Computed values

According to r2SCAN+rVV10, a free-standing (011) slab of polar orthorhombic (Pca21) HfO₂ with 8 cation layers (polar axis: c, adsorbed H₂O: 4 per face, cell area: 37 Å²) (remark: not checked against measurements) has a mean d(M–O_3c) at the P⁻ surface of 2.06 Å, a mean Bader charge q_B of oxygen with 3 cation neighbours at the negatively polarised face of -1.27 e, a mean metal–OH distance for OH bonded to 1 metal atom at the negative polar face of 2.06 Å, an average Bader charge of OH coordinated to 1 cation on the negatively polarized surface of -0.67 e, an average cation–OH bond length for 2-fold coordinated OH on the negative polar surface of 2.15 Å and an average Bader charge of OH coordinated to 2 cations on the negatively polarized surface of -0.69 e.